We ran r2SCAN+rVV10 on Sr$_{2}$ZnBi$_{2}$ (No. 72) and found that its formation enthalpy is -0.86 eV/atom.

When La$_{8}$Ir$_{5}$Ag (No. 82) is calculated with DFT-r2SCAN, the formation enthalpy is -0.70 eV/atom.

When CuSn(PO$_{4}$)$_{2}$ (No. 11) is calculated with DFT-r2SCAN, the formation enthalpy is -1.97 eV/atom.

When Au$_{2}$Zn (No. 63) is calculated with DFT-r2SCAN, the formation enthalpy is -0.17 eV/atom.

When rhombohedral K$_{2}$Sn$_{2}$O$_{3}$ (No. 166) is calculated with DFT-r2SCAN, the formation enthalpy is -1.58 eV/atom.

We ran DFT-r2SCAN on Co$_{2}$WAl (No. 123) and found that its formation enthalpy is -0.20 eV/atom.

When K2S (Fm-3m) is calculated with r2SCAN+rVV10, the formation enthalpy is -1.27 eV/atom. Measurements on it find a formation enthalpy of -380.7 kJ/mol (298 K).

We ran DFT-r2SCAN on Ca$_{3}$Ag$_{8}$Au (No. 160) and found that its formation enthalpy is -0.24 eV/atom.

When CaPdZn$_{3}$ (No. 63) is calculated with DFT-r2SCAN, the formation enthalpy is -0.38 eV/atom.

When Hf$_{2}$Au$_{2}$Zn$_{15}$ (No. 166) is calculated with DFT-r2SCAN, the formation enthalpy is -0.17 eV/atom.

When ordered Ca$_{3}$In$_{1.5}$Al$_{0.5}$ (No. 11) is calculated with DFT-r2SCAN, the formation enthalpy is -0.41 eV/atom.

When Mn$_{6}$Co$_{5}$Zn (No. 65) is calculated with DFT-r2SCAN, the formation enthalpy is -0.14 eV/atom.

We ran DFT-r2SCAN on K$_{2}$CuAl$_{3}$F$_{12}$ (No. 166) and found that its formation enthalpy is -3.39 eV/atom.

When TmYH$_{2}$Br$_{4}$ (No. 187) is calculated with r2SCAN+rVV10, the formation enthalpy is -1.75 eV/atom.

When K$_{2}$AuH (No. 63) is calculated with r2SCAN+rVV10, the formation enthalpy is -0.25 eV/atom.

We ran DFT-r2SCAN on ordered Hf$_{0.5}$Zr$_{2}$Ti$_{0.5}$Si$_{2}$ (No. 83) and found that its formation enthalpy is -0.90 eV/atom.

We ran DFT-r2SCAN on Pt15ZnSn4 (P4/mmm) and found that its formation enthalpy is -0.39 eV/atom.

We ran DFT-r2SCAN on WNi4Pt4 (I4/mmm) and found that its formation enthalpy is -0.09 eV/atom.

When EuMgRuH$_{6}$ (No. 216) is calculated with DFT-r2SCAN, the formation enthalpy is -0.50 eV/atom.

We ran r2SCAN+U on MnP$_{2}$O$_{7}$ (No. 4) and found that its formation enthalpy is -2.24 eV/atom.

When TiRuIrPt (No. 47) is calculated with DFT-r2SCAN, the formation enthalpy is -0.69 eV/atom.

We ran r2SCAN+U on ordered Sr$_{1.25}$Ca$_{0.75}$MnFeO$_{6}$ (No. 8) and found that its formation enthalpy is -2.36 eV/atom.

We ran r2SCAN+rVV10 on ScPSe$_{3}$S (No. 2) and found that its formation enthalpy is -0.92 eV/atom.

When C$_{8}$H$_{6}$BrN$_{3}$O (No. 2) is calculated with r2SCAN+rVV10, the formation enthalpy is 0.04 eV/atom.